Simulation summary

clean Si(001)-2×1, calculated in a cell of four dimers, neutral Ge atom on Si's site, A_cell = 1.18 nm² / r2SCAN+rVV10 (remark: this method missed its lab check) / segregation energy from the ninth atomic layer to the sixth atomic layer (negative if favourable): 0.00 eV